Ta(110) on O-terminated PdCoO2(0001) by r²SCAN+rVV10 (remark: this method failed its lab check) -> work of separation 5.28 J m⁻², work of adhesion (limited to the metal's work of cohesion) 5.28 J m⁻², contact angle 32 °
hexagonal Ti(10-10) on a cubic InSb(110) substrate by r²SCAN+rVV10 (remark: this method failed a lab check: work of separation) -> work of separation 2.48 J m⁻²
bcc K(111) on a hexagonal ZnS(0001)A [4H polytype] substrate by r²SCAN+rVV10 (remark: this method failed a lab check: work of separation) -> work of separation 1.27 J m⁻²
tetragonal ZrAl3(001) on an orthorhombic SrNbO3(010) substrate by r²SCAN+rVV10 -> work of separation 2.60 J m⁻², shortest nearest-neighbor distance across the interface 2.01 Å, Φ(ZrAl3) − Φ(SrNbO3) 2.29 eV
rhombohedral Ga2O3(0001) on an aragonite-type LaBO3(100) substrate by r²SCAN+rVV10 -> work of separation 1.73 J m⁻², shortest nearest-neighbor distance across the interface 1.92 Å, dipole-induced potential shift at the interface 0.47 eV
hexagonal Zr5Si3(10-10) on a cubic BaMoO3(110) substrate by r²SCAN+rVV10 -> work of separation 2.90 J m⁻², shortest nearest-neighbor distance across the interface 2.12 Å, Φ(Zr5Si3) − Φ(BaMoO3) 0.99 eV
cubic PbTe(110) on a cubic SrTiO3(110) substrate by r²SCAN+rVV10 -> work of separation 0.72 J m⁻², shortest nearest-neighbor distance across the interface 2.33 Å, dipole-induced potential shift at the interface 0.36 eV
orthorhombic Ba2ZnSb2(010) on a rhombohedral Ca2PI(0001) substrate by r²SCAN+rVV10 -> work of separation 0.27 J m⁻², shortest nearest-neighbor distance across the interface 3.55 Å, dipole-induced potential shift at the interface -0.20 eV